First-principles data

Bi₂S₂Te (space group I4/mmm, tetragonal) was studied in AM05, where its near-Fermi-level density of states (DOS, window half-width ≈ 0.2 eV) equals 0.392 states/eV per atom.
ordered In₀.₆₂₅Al₀.₃₇₅P₀.₅Sb₀.₅ (space group R3m, rhombohedral) was studied in HSE06, where its calculated direct band gap equals 0.229 eV.
Within r²SCAN, Ni₆In₂SnSb (space group P-6m2, hexagonal) is found to have a heat of formation of -0.12 eV per atom.
ScFe2Ga4 (space group I4/mmm) (at 8 GPa) was studied in PBEsol+DMFT, where its largest lasting magnetic moment of any d shell in the paramagnetic regime equals 1.143 μ_B, its largest unscreened (instantaneous) d-shell local moment equals 2.001 μ_B and its quasi-particle mass in units of the bare band mass equals 2.804.
RuNi₃Al₄ (space group P4/mmm, tetragonal) was studied in mBEEF, where its near-Fermi-level density of states (DOS, window half-width ≈ 0.2 eV) equals 0.332 states/eV per atom.
Within r²SCAN, BaAg₂Pd (space group Cmcm, orthorhombic) (+1.6% biaxial strain in the (100) plane) is found to have an a of 4.472 angstrom, a length of lattice vector b of 11.22 angstrom, a length of lattice vector c of 8.112 angstrom, a D_calc of 7.499 g/cm^3, a mean NN distance of 2.853 angstrom and a shortest Pd–X distance (X in the first shell) of 2.759 angstrom.
PtNi7 (space group P-6m2) was studied in MACE-MPA-0 (machine-learned potential), where its incompressibility equals 207 GPa.
C2H2N2O (space group Pnma) (at 2 GPa) was studied in MACE-MPA-0+D3(BJ) (machine-learned potential), where its atomic volume equals 10.5 Å³/atom.
Within MACE-MPA-0 (machine-learned potential), Ce₂Rh₃Al (space group R-3m, rhombohedral) (on the lattice of La2Rh3Al) is found to have an incompressibility of 99 GPa.
ordered Hg₀.₂Zn₀.₈Se₀.₂Te₀.₈ (space group Cm, monoclinic) was studied in MACE-MPA-0 (machine-learned potential), where its atomic volume equals 29.8 Å³/atom.
Within OFR2, YAlCO (space group P6₃mc, hexagonal) is found to have a lowest photon energy hν with α ≥ 10 μm⁻¹ of 2.568 eV, a power reflection coefficient at 589 nm of 27.64 %, a n at 589 nm of 3.217, an extinction coefficient at 589 nm of 0.005, a n at 193 nm of 2.456 and an extinction coefficient at 193 nm of 1.174.
Mn₃Fe₂Ni₂ (space group Imm2, orthorhombic) was studied in MACE-MPA-0 (machine-learned potential), where its lowest ω_opt(Γ) (< 0 if imaginary) equals 77.11 1/cm.